Computed values

[HSE06 with spin–orbit coupling] Zn0.3125Mg0.6875S0.0625Te0.9375–CdTe heterointerface grown on CdTe(001): conduction band lineup (second layer measured from the first layer) = -0.655 eV, valence band lineup (first layer measured from the second layer) = -0.342 eV, calculated band gap of the first layer = 2.264 eV, calculated band gap of the second layer = 1.266 eV
[r2SCAN+rVV10] Ti3O(0001)/Pt(111) interface: W_sep = 6.48 J/m2, shortest interatomic distance across the interface = 2.39 angstrom, CPD = -1.04 eV
[r2SCAN+rVV10] Cu2SnTe3(010)/Y5Si3(10-10) interface: W_sep = 2.25 J/m2, shortest interatomic distance across the interface = 2.31 angstrom, CPD = 1.67 eV
[r2SCAN+rVV10] Si3Ge(110) [diamond structure (100)]/ZnSiAs2(100) heterojunction, fit 2 (remark: not checked against measurements): valence band lineup (film measured from the substrate) = -0.07 eV, conduction band lineup (film measured from the substrate) = -0.94 eV
[r2SCAN+rVV10 with HSE06 band edges] YbPd(110) contact on PbS(110) (remark: this method failed a lab check: a barrier's change between two metals on one substrate): p-type SBH = 0.69 eV
[DFT-r2SCAN] film of ScGa3 on ZnO(0001): specific interface energy γi = -4.25 J/m2
[r2SCAN+rVV10] LiNbO2(0001)/As2O5(101) interface: W_sep = 2.01 J/m2, shortest interatomic distance across the interface = 1.81 angstrom, interface dipole = -3.91 eV
[DFT-r2SCAN] film of VIr on Si(110): specific interface energy γi = 0.32 J/m2